DFT results

crystal & symmetry & system & theory & lowest optical phonon frequency at Γ (imaginary shown as negative) [cm-1] \\
\hline
CdZn3O4 & P-4m2 & -0.5% uniaxial strain along [001] & r2SCAN meta-GGA & 64.67 \\
ordered Hf₂In₀.₅Ga₀.₅ & C2/m & - & PET-OMat-S (machine-learned potential) & 29.84 \\